Relaxed structures from a DFT study of NiI adsorbed on Al-terminated NiAl(100)

They can include metastable forms and reference structures, such as a clean host or a free molecule. Learned potentials proposed many of the starting structures, and made any amorphous part.

A slab (Al48INi37), relaxed in rev-vdW-DF2 with the first 48 atoms held:
86
Lattice="10.3862 0 0 -3.9947 9.5872 0 0 0 25" pbc="T T F"
Al 1.997 0.4 6
Al 5.992 1.198 6
Al -0.399 1.997 6
Al 3.595 2.796 6
Al 7.59 3.595 6
Al 1.198 4.394 6
Al 5.193 5.193 6
Al -1.198 5.992 6
Al 2.796 6.791 6
Al 6.791 7.59 6
Al 0.399 8.389 6
Al 4.394 9.188 6
Ni 0 0 7.44
Ni 3.995 0.799 7.44
Ni 7.989 1.598 7.44
Ni 1.598 2.397 7.44
Ni 5.593 3.196 7.44
Ni -0.799 3.995 7.44
Ni 3.196 4.794 7.44
Ni 7.19 5.593 7.44
Ni 0.799 6.392 7.44
Ni 4.794 7.19 7.44
Ni -1.598 7.989 7.44
Ni 2.397 8.788 7.44
Al 1.997 0.4 8.881
Al 5.992 1.198 8.881
Al -0.399 1.997 8.881
Al 3.595 2.796 8.881
Al 7.59 3.595 8.881
Al 1.198 4.394 8.881
Al 5.193 5.193 8.881
Al -1.198 5.992 8.881
Al 2.796 6.791 8.881
Al 6.791 7.59 8.881
Al 0.399 8.389 8.881
Al 4.394 9.188 8.881
Ni 0 0 10.321
Ni 3.995 0.799 10.321
Ni 7.989 1.598 10.321
Ni 1.598 2.397 10.321
Ni 5.593 3.196 10.321
Ni -0.799 3.995 10.321
Ni 3.196 4.794 10.321
Ni 7.19 5.593 10.321
Ni 0.799 6.392 10.321
Ni 4.794 7.19 10.321
Ni -1.598 7.989 10.321
Ni 2.397 8.788 10.321
Al 1.985 0.403 11.761
Al 5.997 1.191 11.781
Al -0.416 2.001 11.788
Al 3.586 2.803 11.774
Al 7.595 3.58 11.76
Al 1.195 4.4 11.787
Al 5.179 5.188 11.756
Al -1.187 6.005 11.768
Al 2.797 6.773 11.777
Al 6.795 7.602 11.764
Al 0.41 8.377 11.78
Al 4.412 9.197 11.778
Ni 3.968 0.793 13.172
Ni 5.597 3.196 13.18
Ni -0.843 4.034 13.237
Ni 7.181 5.59 13.184
Ni 4.823 7.163 13.223
Ni -1.587 8.018 13.249
Ni 2.431 8.775 13.207
Ni 0.03 0.018 13.298
Ni 7.931 1.585 13.337
Ni 1.606 2.385 13.263
Ni 3.196 4.764 13.297
Ni 0.81 6.407 13.308
Al -0.419 2.04 14.606
Al 7.555 3.624 14.614
Al 1.17 4.373 14.622
Al 5.217 5.172 14.608
Al -1.227 6.022 14.615
Al 2.832 6.795 14.616
Al 6.803 7.563 14.605
Al 4.413 9.154 14.616
Al 1.983 0.398 14.672
Al 5.959 1.192 14.701
Al 3.638 2.795 14.679
Al 0.442 8.4 14.676
Ni 3.977 0.79 15.926
I 2.012 0.395 17.439

A slab (Al48INi37), relaxed in rev-vdW-DF2 with the first 48 atoms held:
86
Lattice="10.3862 0 0 -3.9947 9.5872 0 0 0 25" pbc="T T F"
Al 1.997 0.4 6
Al 5.992 1.198 6
Al -0.399 1.997 6
Al 3.595 2.796 6
Al 7.59 3.595 6
Al 1.198 4.394 6
Al 5.193 5.193 6
Al -1.198 5.992 6
Al 2.796 6.791 6
Al 6.791 7.59 6
Al 0.399 8.389 6
Al 4.394 9.188 6
Ni 0 0 7.44
Ni 3.995 0.799 7.44
Ni 7.989 1.598 7.44
Ni 1.598 2.397 7.44
Ni 5.593 3.196 7.44
Ni -0.799 3.995 7.44
Ni 3.196 4.794 7.44
Ni 7.19 5.593 7.44
Ni 0.799 6.392 7.44
Ni 4.794 7.19 7.44
Ni -1.598 7.989 7.44
Ni 2.397 8.788 7.44
Al 1.997 0.4 8.881
Al 5.992 1.198 8.881
Al -0.399 1.997 8.881
Al 3.595 2.796 8.881
Al 7.59 3.595 8.881
Al 1.198 4.394 8.881
Al 5.193 5.193 8.881
Al -1.198 5.992 8.881
Al 2.796 6.791 8.881
Al 6.791 7.59 8.881
Al 0.399 8.389 8.881
Al 4.394 9.188 8.881
Ni 0 0 10.321
Ni 3.995 0.799 10.321
Ni 7.989 1.598 10.321
Ni 1.598 2.397 10.321
Ni 5.593 3.196 10.321
Ni -0.799 3.995 10.321
Ni 3.196 4.794 10.321
Ni 7.19 5.593 10.321
Ni 0.799 6.392 10.321
Ni 4.794 7.19 10.321
Ni -1.598 7.989 10.321
Ni 2.397 8.788 10.321
Al 2.002 0.385 11.759
Al 5.988 1.205 11.787
Al -0.414 1.993 11.756
Al 3.607 2.809 11.768
Al 7.59 3.577 11.777
Al 1.203 4.407 11.765
Al 5.203 5.182 11.78
Al -1.179 6.001 11.778
Al 2.785 6.795 11.761
Al 6.795 7.582 11.779
Al 0.383 8.392 11.788
Al 4.384 9.195 11.774
Ni 3.951 0.837 13.237
Ni 1.589 2.393 13.181
Ni -0.77 3.968 13.229
Ni 7.227 5.58 13.206
Ni 4.768 7.187 13.17
Ni -3.991 9.586 13.178
Ni 7.991 1.57 13.299
Ni 5.603 3.211 13.308
Ni 3.209 4.823 13.253
Ni 0.832 6.408 13.299
Ni -1.66 7.978 13.332
Ni 2.402 8.777 13.262
Al 1.96 0.429 14.613
Al 5.963 1.176 14.623
Al -0.373 1.974 14.609
Al 3.566 2.825 14.616
Al 7.624 3.6 14.618
Al 1.213 4.365 14.606
Al -1.178 5.962 14.617
Al 0.376 8.43 14.605
Al 5.238 5.207 14.674
Al 2.784 6.794 14.67
Al 6.758 7.584 14.702
Al 4.436 9.187 14.68
Ni 4.777 7.182 15.927
I 2.816 6.776 17.44

A slab (Al48INi37), relaxed in rev-vdW-DF2 with the first 48 atoms held:
86
Lattice="10.3862 0 0 -3.9947 9.5872 0 0 0 25" pbc="T T F"
Al 1.997 0.4 6
Al 5.992 1.198 6
Al -0.399 1.997 6
Al 3.595 2.796 6
Al 7.59 3.595 6
Al 1.198 4.394 6
Al 5.193 5.193 6
Al -1.198 5.992 6
Al 2.796 6.791 6
Al 6.791 7.59 6
Al 0.399 8.389 6
Al 4.394 9.188 6
Ni 0 0 7.44
Ni 3.995 0.799 7.44
Ni 7.989 1.598 7.44
Ni 1.598 2.397 7.44
Ni 5.593 3.196 7.44
Ni -0.799 3.995 7.44
Ni 3.196 4.794 7.44
Ni 7.19 5.593 7.44
Ni 0.799 6.392 7.44
Ni 4.794 7.19 7.44
Ni -1.598 7.989 7.44
Ni 2.397 8.788 7.44
Al 1.997 0.4 8.881
Al 5.992 1.198 8.881
Al -0.399 1.997 8.881
Al 3.595 2.796 8.881
Al 7.59 3.595 8.881
Al 1.198 4.394 8.881
Al 5.193 5.193 8.881
Al -1.198 5.992 8.881
Al 2.796 6.791 8.881
Al 6.791 7.59 8.881
Al 0.399 8.389 8.881
Al 4.394 9.188 8.881
Ni 0 0 10.321
Ni 3.995 0.799 10.321
Ni 7.989 1.598 10.321
Ni 1.598 2.397 10.321
Ni 5.593 3.196 10.321
Ni -0.799 3.995 10.321
Ni 3.196 4.794 10.321
Ni 7.19 5.593 10.321
Ni 0.799 6.392 10.321
Ni 4.794 7.19 10.321
Ni -1.598 7.989 10.321
Ni 2.397 8.788 10.321
Al 2.007 0.388 11.78
Al 6.012 1.207 11.778
Al -0.411 2.001 11.761
Al 3.6 2.789 11.78
Al 7.574 3.599 11.788
Al 1.189 4.401 11.774
Al 5.198 5.178 11.759
Al -1.202 5.998 11.787
Al 2.782 6.786 11.755
Al 6.802 7.604 11.768
Al 0.399 8.371 11.777
Al 4.399 9.201 11.765
Ni 4.031 0.786 13.205
Ni 1.573 2.392 13.171
Ni 3.201 4.794 13.178
Ni 7.146 5.632 13.236
Ni 4.784 7.187 13.182
Ni 2.425 8.76 13.224
Ni 0.012 0.029 13.251
Ni 8.021 1.617 13.304
Ni 5.536 3.183 13.333
Ni -0.79 3.982 13.264
Ni 0.799 6.364 13.298
Ni -1.588 8.005 13.31
Al 6.011 1.165 14.616
Al 7.569 3.639 14.608
Al 5.157 5.221 14.613
Al -1.227 5.97 14.623
Al 2.821 6.769 14.609
Al 6.761 7.62 14.616
Al 0.434 8.394 14.617
Al 4.407 9.159 14.605
Al 2.042 0.413 14.675
Al -0.41 1.997 14.673
Al 3.565 2.791 14.7
Al 1.243 4.394 14.677
Ni 1.585 2.39 15.927
I -0.376 1.986 17.441
